First-principles data

We ran RPBE on the coincidence interface of Ru(0001) with Ti-terminated TiN(111) (16:13 coincidence cell, rotation angle 13.9°, TiN strained by 0.3% and 0.3%) (remark: the same calculation in r2SCAN missed its lab check; an idealized interface) and found that its work of adhesion (W_adh) is 4.44 J m-2.

When the fcc Cu(111) / Zr-terminated P6/mmm Zr4Al3(10-10) junction (bottom-up sequence, lattice matching 15:3 (surface cells), largest strain 2.5%, in-plane rotation of close-packed rows 16° per successive crystal) is calculated with RPBE (remark: the same calculation in r2SCAN missed its lab check; an idealized interface), the work of adhesion between lower Cu and upper Zr4Al3 is 2.31 J m-2.

We ran DFT-PBEsol on the interface between fcc Cu(111) and B32-type LiAl(110) (bottom-up sequence, lattice matching 10:2 (surface cells), largest strain 1.2%, in-plane rotation of close-packed rows 6° per successive crystal) (remark: the same calculation in r2SCAN missed its lab check; an idealized interface) and found that its work of adhesion between lower Cu and upper LiAl is 2.46 J m-2.

When the fcc Al(111) / C54 TiSi2(001) junction (listed from the bottom up, matched at 3:1 surface cells, strained by up to 1.5%, close-packed rows parallel, with a the shortest axis and c the longest) is calculated with RPBE (remark: the same calculation in r2SCAN missed its lab check; an idealized interface), the work of adhesion between lower Al and upper TiSi2 is 2.00 J m-2.

When the L12 Al3Sc(111) / 4 atomic planes of hcp Ti(0001) / L12 Al3Sc(111) junction (stack order bottom-up, domain matching of 1:4:1 surface cells, strains within 1%, close-packed directions coincident, electrodes aligned) is calculated with RPBE (remark: the same calculation in r2SCAN missed its lab check; an idealized interface), the Dupré work of adhesion WA between Ti and the Al3Sc on top of it is 2.94 J m-2.

We ran DFT (r2SCAN) on the hcp Ru(0001) / 7 atomic planes of Ta-terminated WC-type TaN(0001) / hcp Ru(0001) junction (stacking sequence from the bottom, 16:13:16 surface-cell match, coherency strain at most 1.4%, relative azimuthal rotation of close-packed rows between neighbours 14° then 14°) (remark: this method missed its lab check; an idealized interface; it has moments that may be an artifact) and found that its work of adhesion between the TaN and the upper Ru is 5.56 J m-2.

We ran DFT-PBEsol on the fcc Ir(111) / δ-Ni2Si(010) junction (listed from the bottom up, matched at 11:2 surface cells, strained by up to 2%, each crystal's close-packed rows turned from the last one's by 1°) (remark: the same calculation in r2SCAN missed its lab check; an idealized interface) and found that its work of adhesion between lower Ir and upper Ni2Si is 4.49 J m-2.

We ran DFT-PBEsol on the interface between N-terminated rocksalt TiN(111) and fcc Ir(111) (bottom-up sequence, lattice matching 13:16 (surface cells), largest strain 0.4%, in-plane rotation of close-packed rows 14° per successive crystal) (remark: the same calculation in r2SCAN missed its lab check; an idealized interface) and found that its W_adh for TiN (bottom)/Ir (top) is 2.22 J m-2.

We ran DFT (r2SCAN) on 7 atomic layers of Ta-terminated rocksalt TaN(111) between CsCl-type NiAl(110) leads (stacking sequence from the bottom, 8:11:8 surface-cell match, coherency strain at most 2.4%, relative azimuthal rotation of close-packed rows between neighbours 8° then 8°) (remark: this method missed its lab check; an idealized interface) and found that its adhesive work between TaN and the NiAl above it is 4.04 J m-2.

We ran DFT (r2SCAN) on the CsCl-type NiAl(110) / C11b WSi2(110) junction (listed from the bottom up, matched at 8:5 surface cells, strained by up to 1.6%, each crystal's close-packed rows turned from the last one's by 24°) (remark: this method missed its lab check; an idealized interface) and found that its work of adhesion (W_adh) between the lower NiAl slab and the upper WSi2 slab is 3.11 J m-2.

When the W2N (fcc metal with ordered N in half of its octahedral holes)(001) / fcc Ir(111) junction (bottom-up sequence, lattice matching 5:15 (surface cells), largest strain 2.1%, in-plane rotation of close-packed rows 4° per successive crystal) is calculated with DFT (r2SCAN) (remark: this method missed its lab check; an idealized interface; it has moments that may be an artifact; a lower structure may exist), the W_adh for W2N (bottom)/Ir (top) is 4.46 J m-2.

We ran DFT-PBEsol on the bcc Mo(001) / Si-terminated C11b MoSi2(001) junction (listed bottom to top, strain ≤ 0.8%, close-packed rows parallel) (remark: the same calculation in r2SCAN missed its lab check; an idealized interface) and found that its work of adhesion between lower Mo and upper MoSi2 is 5.49 J m-2.

We ran RPBE on the Ru(0001) (A3)/Ir(111) (A1) heterojunction (listed bottom to top, strain ≤ 0.3%, close-packed rows parallel) (remark: the same calculation in r2SCAN missed its lab check; an idealized interface) and found that its W_adh, Ir on Ru is 4.62 J m-2.

We ran r2SCAN+rVV10 on the coincidence interface of C54 TiSi2(001) with bcc Ta(110) (matched at 6:15 surface cells, rotated by 10.7°, Ta strained by 1.6% and 0.2%, with a the shortest axis and c the longest) (remark: the same calculation in r2SCAN missed its lab check; an idealized interface) and found that its work of adhesion (W_adh) is 4.49 J m-2 and its work of separation for cleavage at the interface, each surface retaining its interfacial atoms is 4.50 J m-2.

We ran DFT (r2SCAN) on the C54 TiSi2(001) / 4 atomic planes of rock-salt TiN(001) / C54 TiSi2(001) junction (listed from the bottom up, matched at 5:12:5 surface cells, strained by up to 3.9%, each crystal's close-packed rows turned from the last one's by 15° then 15°, with a the shortest axis and c the longest) (remark: this method missed its lab check; an idealized interface; it has moments that may be an artifact) and found that its adhesive work between TiN and the TiSi2 above it is 1.61 J m-2.

We ran DFT-PBEsol on the fcc-Cu(111)/P63/mmc-Al3Ir(11-20) interface (lowest layer listed first, 21 and 2 surface cells matched, strain within 2.6%, close-packed rows parallel) (remark: the same calculation in r2SCAN missed its lab check; an idealized interface) and found that its work of adhesion between lower Cu and upper Al3Ir is 2.72 J m-2.